rev-vdW-DF2 gives CF* → C* + F* on Rh(100) a carbon-fluorine distance in the activated complex (bond being broken) of 1.83 Å, a ν‡ (magnitude of the imaginary frequency, fixed slab) of 318 cm⁻¹, a total net Bader charge of the adsorbed species in the TS geometry of -0.82 e and a ZPVE correction to the forward barrier height of -0.05 eV.